W(110)/monoclinic HfO2(010)/W(110) with an excess of 5.6 O atoms nm⁻², O atom (bonded to 4 Hf at 2.12 to 2.39 Å; 3.5 Å from the defect's centre; 4.1 Å into the monoclinic HfO2(010) from the electrode's outer plane) at N on O's site (1.7 Å into the monoclinic HfO2(010) from the electrode's outer plane) in a stack by r²SCAN (remark: one small model of the interface) → net atomic charge of O from Bader analysis of the ground state -1.40 e, screening charge (electrons gained) on the core-hole atom in bands within roughly 1 eV of E_F 0.00
isolated neutral Cl–W diatomic system, lowest electronic state found, the interaction energy over the bare nuclei's repulsion by scalar-relativistic r2SCAN (remark: not checked against measurements; lacks spin-orbit coupling, which matters here) → φ(r = 1.6 Å) 0.000514, φ(r = 1.8 Å) -6.88e-05, φ(r = 2 Å) -0.000375
Si(100)-(2×1), with one H on each dimer atom, N atom (in C6H18N3Sn; bonded to 2 C and Sn; one of 3 alike) of reacted Sn(NMe2)4 (split into C6H18N3Sn (on Si) and C2H6N (on Si)), coverage 0.85 per nm² by r2SCAN ΔSCF on r2SCAN+rVV10 geometries (remark: its lab check passed, but had no case like this; other products may be lower) → N 1s XPS binding energy referred to the vacuum level of the surface before adsorption and calibrated to a single measured peak 402.29 eV
the reaction Hacac* → acac* + H* on Sc/Si-terminated ScSi(010) (axes c < a < b), Hacac: acetylacetone (enol), acac: acetylacetonate by optB88-vdW//rev-vdW-DF2 (remark: not checked against measurements; the program warned about an electronic state) → reaction energy with each species adsorbed separately -0.82 eV
4H-SiC, Cr_Si defect, 4H polytype, charge -1, spin 3/2, on the quasi-cubic site of Si, about Cs symmetry, nucleus: Si with 4 C at 1.86 to 1.91 Å, 3.13 Å from the atom with the most spin by PBEsol on HSE06 geometries → N↑ − N↓ in the atom's Voronoi cell 0.028 electrons
amorphous InGaZnO4 of low density (4.75 g/cm³), Ga atom (neighbours O at 1.79, 1.88 and 1.99 Å; H at 1.56 Å; nearest metal Ga at 3.02 Å; 1.56 Å from the defect) at interstitial H (charge -1; as H on metal; nearest metals Ga at 1.6 Å, Ga at 3.3 Å, Zn at 3.5 Å, Zn at 3.5 Å and Ga at 3.6 Å) by LAK on r2SCAN geometries (remark: such values missed their lab check; a learned potential made the glass; usually not the lowest form at this charge; includes a lasting rearrangement of the glass) → C_Q(⁷¹Ga) 33.4 MHz, electric-field-gradient (EFG) asymmetry η 0.79
aminated m-HfO2(001) (3.8 μ-NH2/nm², 3.8 μ-OH/nm²) + 1.9 adsorbed HF/nm², 1.05 nm² cell by r2SCAN+rVV10 (remark: a rebuilt layer, which a real surface needn't reach; the starting surface has a lower form) → back-bond scission count per cell 2
β-Si3N4, C_Si-C_N, charge +1, on the N site with 3 Si at 1.73 Å, atom: C with 1 C at 1.68 Å, 1 N at 1.82 Å and 2 Si at 1.93 Å, part of the defect by r2SCAN ΔSCF (remark: such values missed their lab check) → ΔE_B(C 1s) relative to C_Si (q = 0) -3.72 eV, initial-state C 1s binding-energy shift with respect to the C_Si defect with charge 0 -3.16 eV, final-state component of the C 1s CLS (vs. C_Si with q = 0) -0.56 eV
H2O on the (101) surface of α-cristobalite SiO2 carrying 4.9 Si–CH3 groups per nm², coverage 0.61 per nm², intact by RPA+rSE@PBEsol//r2SCAN+rVV10 (remark: not checked against measurements) → binding energy to the surface (negative if bound) -0.38 eV
interstitial Cu in amorphous GeO2, charge 0, mean over cells by r²SCAN (remark: a learned potential made the glass) → Bader charge of Cu at the migration saddle point 0.91 e, N↑ − N↓ at the saddle point of migration 1 μB, nearest-neighbor distance of Cu at the transition state of migration 1.83 Å, E_strain(TS) of the amorphous host, migration 5.24 eV
fragmentation Ta(HI)NI2(a) → TaNI2(a) + HI(a) on (10-11)-oriented ε-TaN with nitrogen termination by rev-vdW-DF2 (remark: the saddle is mainly another motion than the bond's breaking; further bonds break past the saddle) → r(Ta···I) of the scissile bond in the transition structure 3.23 Å, magnitude of the imaginary vibrational wavenumber at the saddle point, slab kept rigid 32 cm^-1, net charge on the adsorbate at the saddle point (Bader partitioning) -0.69 e, zero-point energy contribution to the forward activation barrier -0.01 eV
SiCl2F2_ads → SiClF2_ads + Cl_ads on silicon-terminated TaSi2(10-12) by optB88-vdW//rev-vdW-DF2 (remark: the same calculation in rev-vdW-DF2 missed its lab check) → barrier height from the adsorbed reactant to the transition state 0.69 eV, energy of the activated complex relative to the reactant in the gas phase 0.27 eV